DFT results

At the r2SCAN with semicore states level, a Ga atom (bonded to 4 O at 1.79 to 1.89 Å) in a-InGaZnO4 (low density, 5.53 g/cc) (defect-free quenched configuration #5) (remark: such values missed their lab check; a learned potential made the glass) shows a quadrupole coupling C_Q of ⁷¹Ga of -20.1 MHz.